First-principles data

[PBEsol] orthorhombic PdZrSb (Pnma), (001) slab, film 11.9 angstroms in thickness: mean density of states in a window of roughly ±0.2 eV centred on EF = 0.635 states/eV per atom
[HSE06] Y2ZrZn3 (P-3m1), (10-10) surface, 8.4 Å film: mean density of states in a window of roughly ±0.2 eV centred on EF = 0.722 states/eV per atom
[LDA (VWN)] tetragonal Pd2Nb (I4/mmm): mean density of states in a window of roughly ±0.2 eV centred on EF = 0.733 states/eV per atom, average Fermi velocity = 3.193 10⁵ m/s
[r2SCAN+SOC] BaAuAgGe2 (I-4m2): mean density of states in a window of roughly ±0.2 eV centred on EF = 0.348 states/eV per atom
[N12] rhombohedral Al4PtSi (R-3m): mean density of states in a window of roughly ±0.2 eV centred on EF = 0.304 states/eV per atom
[r²SCAN] Ni6In2C (Fm-3m), (111) surface, 17.3 Å film: mean density of states in a window of roughly ±0.2 eV centred on EF = 0.588 states/eV per atom
[rVV10] rhombohedral Mn3RhTe8 (R-3m), ultrathin sheet, 2L: mean density of states in a window of roughly ±0.2 eV centred on EF = 0.419 states/eV per atom, electron spin polarization in an energy window around EF = 15.21 %, maximum site-projected spin moment = 3.065 μ_B
[vdW-DF3-opt1] tetragonal ordered Sr1.5Ca0.5Zn (P4/mmm), (110) slab, film 10.9 angstroms in thickness: mean density of states in a window of roughly ±0.2 eV centred on EF = 1.065 states/eV per atom